Calculated properties

[r2SCAN+rVV10] amorphous SiO2 with 4.1 OH/nm², reaction O-[C4H12NSi]* + Hf(OiPr)4 → O-Hf(OiPr)3* + [C4H12NSi]OiPr (Hf(OiPr)4 = tetraisopropoxohafnium) at a full inhibitor layer of bis(dimethylamino)dimethylsilane (bound by SiMe2(NMe2)2 + H* → SiC4H12N* + C2H7N; 2.1 per nm²), 1.45 nm² cell (remark: not checked against measurements; an unconfirmed saddle; one patch of a glass that a learned potential made; the slab has a lower form): apparent activation energy relative to the separated reactants = 0.58 eV, barrier height measured from the adsorbed state = 1.71 eV
[HSE06-D3(BJ)//r2SCAN+rVV10] a-Si3N4 slab terminated by NH2 (4.3 nm⁻²) and NH (4.3 nm⁻²), reaction [CHO2]* + Ru(EtCp)2 → EtCp* + [CHO2]Ru(EtCp) (Ru(EtCp)2 = bis(ethylcyclopentadienyl)ruthenium) at a full inhibitor layer of HCOOH (bound by HCOOH + NH2* → CHO2* + NH3; 4.3 per nm²), 1.16 nm² cell (remark: not checked against measurements; a higher saddle may lie on the way; from a constrained structure, not a true saddle; its edge-sharing tetrahedra may be unusually reactive; one patch of a glass that a learned potential made; the slab has a lower form): apparent activation energy relative to the separated reactants = 3.39 eV, barrier height measured from the adsorbed state = 4.56 eV
[rev-vdW-DF2//r2SCAN+rVV10] pristine Ru(0001), reaction [C5H14NSi]* + RuCpEt(CO)2 → Et* + [C5H14NSi]Ru(C5H5)(CO)2* (RuCpEt(CO)2 = dicarbonyl(cyclopentadienyl)(ethyl)ruthenium) at a full inhibitor layer of (dimethylamino)trimethylsilane (bound by SiMe3(NMe2) → SiC5H14N* + ½ H2; 1.9 per nm²), 1.57 nm² cell (remark: not checked against measurements; from a constrained structure, not a true saddle): apparent activation energy relative to the separated reactants = 2.96 eV, barrier height measured from the adsorbed state = 3.43 eV